Relaxed structures from a DFT study of a Ga vacancy near the interface of SiO2 on the polar faces of GaN

They can include metastable forms and reference structures, such as a clean host or a free molecule. Learned potentials proposed many of the starting structures, and made any amorphous part.

A periodic cell (Ga157H12N150O146Si66, charge +2, net moment 1 μB), relaxed in HSE06:
531
Lattice="11.0371 11.4701 0 -11.9201 11.4701 0 0.483 -0.349 25.1699" pbc="T T T"
H -7.791 14.258 -0.002
N -3.051 7.213 0.5
N 2.276 8.844 0.477
N -9.193 8.863 0.451
N -3.481 18.685 0.523
N -6.909 11.135 0.626
N 4.563 11.105 0.644
N -2.133 4.185 0.705
N 0.074 6.485 0.732
N -6.097 8.019 0.695
N 5.385 8.012 0.736
N -2.562 15.666 0.728
N 5.768 16.352 0.744
N 2.754 17.208 0.717
N -0.341 17.959 0.73
N 3.188 5.757 0.776
N -5.702 16.372 0.792
N -1.227 21.042 0.838
N -1.187 1.197 0.918
N 0.994 3.49 0.898
N -0.787 9.569 0.859
N -3.784 10.36 0.859
N 7.699 10.355 0.867
N -10.049 11.946 0.869
N 1.421 11.918 0.882
N -1.632 12.668 0.931
N -4.75 13.413 0.922
N 6.72 13.393 0.909
N 0.543 14.937 0.867
N -7.847 14.223 1.014
N 3.636 14.188 0.981
Ga -3.507 5.438 1.244
Ga -1.272 7.74 1.241
Ga 4.043 9.344 1.246
Ga -7.429 9.364 1.222
Ga 1.823 7.067 1.27
Ga -4.315 8.556 1.317
Ga 7.185 8.551 1.336
Ga -10.467 10.101 1.322
Ga 1.013 10.081 1.346
Ga -3.928 16.918 1.28
Ga 1.42 18.545 1.266
Ga -1.681 19.214 1.26
Ga -0.401 4.743 1.357
Ga 4.966 6.213 1.419
Ga -5.185 11.596 1.393
Ga 6.291 11.581 1.398
Ga -8.224 12.374 1.368
Ga 3.25 12.353 1.369
Ga 8.501 13.9 1.429
Ga 2.296 15.473 1.439
Ga -0.815 16.219 1.371
Ga 4.524 17.68 1.367
Ga 0.539 1.712 1.505
Ga 2.737 4.029 1.5
Ga -2.052 10.898 1.499
Ga 9.437 10.895 1.496
Ga 0.099 13.173 1.516
Ga -2.967 13.914 1.451
Ga -6.066 14.669 1.548
Ga 5.405 14.658 1.524
N -3.47 5.496 3.238
N -1.289 7.775 3.245
N -7.416 9.341 3.226
N -0.391 4.721 3.33
N 1.788 7.028 3.301
N -4.331 8.547 3.271
N 7.175 8.539 3.294
N 4.042 9.289 3.286
N 1.019 10.026 3.343
N -0.793 16.193 3.332
N -3.89 16.976 3.277
N 4.509 17.736 3.31
N 1.435 18.529 3.253
N -1.685 19.253 3.253
N 0.56 21.56 3.288
N 0.561 1.702 3.432
N 4.924 6.271 3.388
N -2.08 10.839 3.428
N 9.4 10.853 3.422
N -5.191 11.604 3.356
N 6.277 11.577 3.361
N 3.208 12.348 3.353
N -8.266 12.399 3.357
N 0.127 13.128 3.441
N -2.989 13.91 3.406
N 8.47 13.899 3.384
N 5.39 14.656 3.439
N 2.298 15.448 3.375
N 2.74 4.046 3.458
N -6.078 14.677 3.465
Ga -2.176 4.231 3.941
Ga 0.001 6.507 3.916
Ga -3.044 7.257 3.917
Ga -6.105 8.061 3.916
Ga 5.418 8.061 3.945
Ga -9.155 8.829 3.931
Ga -0.771 9.528 3.94
Ga 2.743 17.245 3.946
Ga -0.337 17.996 3.905
Ga -3.42 18.737 3.946
Ga -1.192 21.019 3.948
Ga 0.959 3.493 3.998
Ga 3.138 5.853 3.995
Ga 2.315 8.739 3.956
Ga -3.873 10.318 3.964
Ga 7.624 10.322 3.974
Ga -6.961 11.1 3.963
Ga 4.514 11.073 3.968
Ga 1.452 11.824 3.981
Ga -10.031 11.865 3.968
Ga -1.654 12.635 4.028
Ga 9.821 12.649 4.017
Ga -4.751 13.379 4.018
Ga 6.711 13.365 4.005
Ga 3.609 14.147 4.003
Ga -7.861 14.183 4.028
Ga 0.536 14.937 4
Ga -2.565 15.714 3.968
Ga -5.629 16.478 3.993
Ga 5.825 16.468 3.967
N 0.949 3.555 5.927
N -2.173 4.24 5.888
N -3.034 7.262 5.874
N -6.087 8.061 5.889
N 5.473 8.068 5.916
N -9.149 8.844 5.894
N -0.731 9.464 5.891
N -3.861 10.32 5.92
N 7.636 10.335 5.932
N -6.96 11.126 5.929
N 4.515 11.057 5.936
N 1.451 11.736 5.938
N -10.046 11.893 5.923
N 6.699 13.377 5.941
N 0.54 14.894 5.932
N -2.564 15.706 5.92
N -5.648 16.493 5.943
N 5.81 16.464 5.913
N 2.758 17.227 5.892
N -0.323 17.982 5.879
N -3.407 18.745 5.91
N -1.178 21.035 5.902
N -1.644 12.597 5.975
N 9.832 12.653 5.964
N -4.771 13.399 5.955
N 3.601 14.136 5.955
N -7.896 14.269 5.98
N 3.077 6.111 6.09
N 2.402 8.471 6.098
Ga -1.232 7.669 6.449
Ga -0.423 4.817 6.456
Ga -2.079 10.779 6.537
Ga 9.419 10.832 6.544
Ga -2.99 13.909 6.538
Ga 8.467 13.916 6.525
Ga 5.381 14.679 6.549
Ga -0.778 16.188 6.53
Ga 1.451 18.516 6.503
Ga -1.638 19.262 6.54
Ga 0.568 1.711 6.56
Ga 2.665 4.06 6.606
Ga -3.489 5.5 6.568
Ga 5.064 6.337 6.628
Ga -4.325 8.549 6.558
Ga 7.24 8.564 6.59
Ga -7.39 9.332 6.569
Ga 4.207 9.303 6.631
Ga 0.965 9.989 6.624
Ga -5.18 11.605 6.566
Ga 6.307 11.597 6.572
Ga 3.189 12.341 6.57
Ga -8.294 12.406 6.558
Ga 0.145 13.098 6.565
Ga -6.077 14.703 6.572
Ga 2.287 15.457 6.555
Ga -3.86 16.981 6.6
Ga 4.508 17.748 6.563
Ga 0.564 21.574 6.575
N 2.346 7.174 6.69
N 2.059 7.089 8.074
N -0.339 4.728 8.402
N -1.208 7.784 8.411
N 8.476 13.928 8.448
N 1.484 18.522 8.429
N 0.608 1.69 8.508
N 2.715 4.035 8.509
N -3.464 5.507 8.525
N -4.287 8.555 8.516
N 7.221 8.564 8.548
N -7.356 9.324 8.541
N -10.462 10.107 8.549
N -2.041 10.79 8.48
N 9.442 10.819 8.492
N -5.158 11.608 8.519
N 6.328 11.611 8.525
N -8.281 12.389 8.503
N 3.199 12.36 8.513
N 0.167 13.119 8.515
N -2.998 13.916 8.461
N -6.074 14.707 8.511
N 5.392 14.696 8.493
N 2.269 15.476 8.493
N -0.777 16.179 8.47
N 4.536 17.745 8.524
N -1.649 19.272 8.492
N 5.034 6.292 8.555
N 4.173 9.322 8.567
N 1.017 10.07 8.555
N -3.877 16.98 8.559
Ga 0.152 6.518 8.867
Ga -1.653 12.629 9.004
Ga 9.827 12.652 9.003
Ga -0.28 17.986 8.999
Ga -2.122 4.229 9.088
Ga 3.287 5.755 9.148
Ga 2.381 8.841 9.097
Ga -6.937 11.137 9.12
Ga 4.562 11.159 9.15
Ga -4.753 13.413 9.13
Ga 6.72 13.428 9.125
Ga -7.863 14.198 9.068
Ga 3.601 14.2 9.062
Ga -2.538 15.682 9.129
Ga 1.889 20.272 9.139
Ga 0.961 3.469 9.173
Ga -2.979 7.277 9.157
Ga -6.026 8.027 9.196
Ga -0.743 9.525 9.19
Ga -3.811 10.335 9.156
Ga 7.689 10.354 9.176
Ga -10.015 11.877 9.227
Ga 1.466 11.869 9.237
Ga 0.531 14.92 9.183
Ga 5.805 16.455 9.228
Ga 2.764 17.244 9.172
Ga -3.387 18.754 9.21
Ga -1.165 21.018 9.211
Ga 5.508 8.04 9.253
Ga -5.62 16.443 9.263
N 0.282 6.54 10.733
N -1.683 12.644 10.876
N 9.799 12.665 10.874
N -7.928 14.241 10.944
N 3.548 14.23 10.942
N -0.217 17.987 10.862
N -2.105 4.221 11.019
N 3.24 5.792 11.047
N 2.389 8.791 11.021
N -2.952 7.276 11.123
N -9.101 8.807 11.085
N -3.731 10.367 11.097
N 7.751 10.379 11.118
N -6.944 11.157 11.098
N 4.539 11.156 11.117
N -4.793 13.426 11.072
N 6.688 13.436 11.069
N -2.56 15.672 11.062
N 2.785 17.236 11.093
N 0.905 3.445 11.178
N -5.989 8.054 11.209
N 5.498 8.063 11.243
N -0.677 9.478 11.214
N 0.454 14.89 11.201
N 5.78 16.43 11.235
N -3.403 18.744 11.181
N -1.123 20.961 11.247
N -9.986 11.89 11.276
N 1.495 11.873 11.271
N -5.694 16.426 11.257
Ga -0.357 4.864 11.53
Ga -7.346 9.344 11.467
Ga 4.137 9.349 11.478
Ga -1.107 7.591 11.6
Ga 8.49 13.901 11.638
Ga -0.812 16.311 11.603
Ga 0.436 1.578 11.698
Ga -3.451 5.459 11.726
Ga 1.909 7.011 11.735
Ga -1.938 10.903 11.664
Ga 9.551 10.92 11.671
Ga -5.116 11.628 11.69
Ga 6.371 11.644 11.707
Ga -8.166 12.525 11.736
Ga -0.009 13.036 11.697
Ga -2.992 13.88 11.652
Ga -6.192 14.587 11.732
Ga 5.279 14.596 11.719
Ga -1.56 19.065 11.676
Ga 2.722 4.014 11.76
Ga 3.312 12.528 11.752
Ga 2.273 15.47 11.783
Ga -3.885 16.921 11.777
Ga 1.455 18.473 11.776
Ga -4.2 8.619 11.864
Ga 7.294 8.632 11.901
Ga -10.375 10.04 11.923
Ga 1.104 10.032 11.886
Ga 4.473 17.741 11.949
Ga 4.933 6.272 11.957
O -0.821 6.091 12.961
O -1.292 17.513 13.047
H 1.66 6.946 13.24
O -0.948 11.788 13.158
O 10.535 11.835 13.158
O -7.035 13.525 13.195
O 4.432 13.518 13.197
H 2.739 4.019 13.288
H 2.28 15.395 13.311
H 1.223 18.417 13.288
O -5.268 11.302 13.425
O 6.206 11.315 13.439
O -2.959 13.45 13.408
O 8.51 13.481 13.397
O -3.243 5.319 13.505
O 1.562 9.755 13.604
O -3.726 16.776 13.56
O -4.067 8.943 13.652
O 7.411 8.959 13.685
O -9.991 9.79 13.664
O 4.792 6.364 13.769
O 4.354 17.847 13.768
Si -1.826 5.605 14.184
Si -2.081 12.39 14.236
Si 9.393 12.426 14.227
Si -2.305 17.044 14.247
Si -4.397 10.356 14.385
Si 7.087 10.38 14.401
O -2.966 11.114 14.714
O 8.518 11.144 14.707
Si -6.949 13.891 14.807
Si 4.517 13.898 14.806
O 5.624 15.102 14.847
O -1.256 4.279 14.879
O -8.317 8.073 14.886
O 3.175 8.06 14.897
Si 2.412 9.481 14.935
O -5.843 15.094 14.873
O -1.766 15.708 14.947
Si -9.087 9.491 14.952
O -7.923 10.63 14.983
O 3.57 10.623 14.983
Si 3.943 6.657 15.115
Si 3.49 18.14 15.104
O -1.828 6.834 15.231
O 2.825 5.477 15.305
O -8.398 14.386 15.312
O 3.073 14.393 15.327
O 2.379 16.954 15.301
O -2.283 18.285 15.281
O -0.891 1.709 15.434
O -1.316 13.142 15.439
O 1.006 3.491 15.674
O -5.361 10.242 15.694
O 6.13 10.268 15.714
O -6.485 12.66 15.727
O 4.982 12.673 15.733
O 0.548 14.966 15.668
Si -0.566 3.229 15.898
Si 2.509 4.018 15.927
Si -1.015 14.665 15.922
Si 2.051 15.499 15.924
O -4.085 5.838 15.979
Si -6.725 11.073 15.984
Si 4.755 11.085 15.991
O -4.529 17.291 16.034
Si 6.348 15.788 16.131
Si -5.126 15.767 16.168
O 1.513 9.544 16.259
O 1.096 21.011 16.307
Si -2.937 6.935 16.398
Si -3.385 18.396 16.447
O -6.687 6.782 16.511
O 4.803 6.762 16.521
O -3.267 8.51 16.629
O 8.202 8.501 16.669
O -4.005 14.747 16.706
O 7.475 14.77 16.665
O -0.972 9.865 16.86
O -1.409 21.315 16.863
O -6.285 15.897 17.295
O 5.198 15.919 17.266
O -1.127 3.383 17.423
O 2.641 4.115 17.508
Si -2.452 9.633 17.483
Si 0.503 9.574 17.494
Si 9.035 9.629 17.499
O -7.208 10.807 17.501
O 4.263 10.807 17.502
O -1.559 14.801 17.456
O 2.169 15.6 17.507
Si 0.06 21.039 17.518
O -3.366 10.952 17.681
O 8.129 10.955 17.679
Si 5.287 5.919 17.846
O -2.35 6.451 17.823
Si 4.84 17.405 17.827
O -2.788 17.919 17.87
Si -2.65 3.206 18.009
Si -3.084 14.655 18.044
O 0.541 8.152 18.291
O 0.095 19.618 18.315
O -10.564 10.776 18.534
O 0.943 10.771 18.51
O -4.861 6.429 18.648
O 6.619 6.408 18.678
O -3.326 13.271 18.819
O 8.151 13.287 18.779
Si 2.765 4.86 18.915
O 4.079 5.813 18.906
Si 2.321 16.334 18.918
O 3.637 17.286 18.893
Si -3.331 5.964 19.022
O -2.105 9.171 19.001
O 9.388 9.188 19.021
Si -7.018 11.279 19.038
Si 4.467 11.279 19.037
Si -3.892 11.772 18.993
Si 7.595 11.786 18.979
O -3.117 4.356 19.058
O -3.544 15.813 19.09
Si -3.771 17.419 19.059
O 1.478 5.794 19.207
O -5.478 11.731 19.17
O 6.008 11.729 19.156
O 1.036 17.262 19.24
O -7.904 12.612 19.306
O 3.584 12.612 19.307
Si 1 7.29 19.588
Si 0.555 18.76 19.613
O 2.927 3.647 19.948
O 2.504 15.114 19.941
O -7.43 10.03 20.014
O 4.052 10.029 20.015
Si 0.774 11.32 20.032
Si -10.709 11.324 20.058
O 2.267 8.046 20.243
O 1.208 12.865 20.239
O 1.654 1.397 20.267
Si -2.03 10.085 20.343
O -3.301 11.071 20.335
O 8.186 11.101 20.331
Si -8.785 13.561 20.289
Si 2.69 13.556 20.28
O 1.826 19.516 20.26
O -2.864 6.613 20.418
Si 9.447 10.101 20.363
O -0.758 11.069 20.454
O 10.722 11.077 20.502
O -3.315 18.076 20.453
O -0.239 7.123 20.644
O -0.689 18.604 20.665
Si -8.596 9.373 20.945
Si 2.879 9.371 20.936
O 1.707 10.476 21.043
O -9.767 10.478 21.053
Si -1.709 7.353 21.273
Si -2.158 18.832 21.296
O -1.988 8.938 21.465
O -2.456 20.416 21.481
O 3.466 13.639 21.694
O -7.981 13.669 21.687
O -6.59 11.531 22.365
O 4.886 11.504 22.36
O -8.24 8.934 22.478
O 3.228 8.922 22.472
O -1.849 6.751 22.803
Si 4.352 12.935 22.821
Si -7.108 12.968 22.827
O -2.291 18.229 22.825
O -5.766 8.972 23.438
O 1.12 7.631 23.538
O 5.691 8.953 23.465
O 4.464 15.966 23.492
O 0.674 19.127 23.535
O -1.718 2.224 23.63
O -3.145 4.406 23.645
O 4.899 4.49 23.564
O -0.449 4.592 23.556
O 2.306 5.025 23.627
O -5.899 13.731 23.601
O -2.158 13.714 23.648
O 5.553 13.708 23.595
O -0.883 16.077 23.571
O 1.868 16.517 23.566
O -4.527 6.576 23.656
O 6.943 6.561 23.69
O -3.576 15.905 23.685
O 1.104 1.193 23.77
O -3.173 8.647 23.83
O 8.281 8.632 23.85
Si 2.284 8.688 23.783
Ga -5.894 10.712 23.794
Ga 5.576 10.697 23.799
O -4.15 11.235 23.839
O 7.318 11.218 23.846
O 0.662 12.643 23.774
O 3.81 18.392 23.817
Si 1.845 20.178 23.786
Ga 0.736 5.888 23.929
O 4.238 6.919 23.857
Si -2.973 7.061 23.921
O -9.83 10.211 23.892
O 1.634 10.18 23.904
O 9.884 10.647 23.857
O -1.584 10.657 23.865
Ga 0.311 17.377 23.932
Si -3.416 18.517 23.947
Si -1.717 3.762 24.047
O -8.236 12.53 23.982
O 3.238 12.477 23.982
Ga -5.335 15.486 23.992
Ga 6.13 15.469 23.958
Ga -0.641 0.888 24.105
Si 3.75 5.388 24.14
Si -5.766 7.564 24.094
Si 5.709 7.551 24.129
Ga -1.088 12.371 24.118
Si -2.146 15.251 24.073
Si 3.316 16.86 24.087
Si -3.054 10.174 24.259
Si 8.419 10.162 24.265
Si 1.851 11.728 24.286
Si -9.616 11.759 24.277
H 1.517 3.094 25.046
H -0.345 9.353 25.014
H 1.033 14.527 25.016
H -0.798 20.812 24.992
H -4.299 13.034 25.067
H 7.17 13.003 25.055
H 4.199 13.849 25.136
